Calculated properties

crystal, symmetry, case, functional, change in net magnetic moment per vacancy [Bohr magnetons]
LaPdSn, P-62m, v_Sn⁰, r²SCAN, 0.00